cubic CoAsS in P213, no. 198 by GGA-PBEsol (remark: without LO-TO splitting) => top zone-centre optical mode 393 1/cm
Ti2Bi5O12 in C2/m by GGA-PBEsol => compression modulus 140 GPa
tetragonal Zr-Mo-Rh compound Zr2MoRh in P4/mmm, no. 123, at the lattice parameters of Zr2MoAg by mBEEF => DOS near E_F (about ±0.2 eV) 0.897 states/eV per atom, Fermi velocity averaged over the Fermi surface 3.165 10⁵ m/s
tetragonal magnesium aluminum sulfide (MgAl2S4) in P-42m, no. 111 by MACE-MPA-0 (machine-learned potential) (remark: without LO-TO splitting) => top zone-centre optical mode 451 1/cm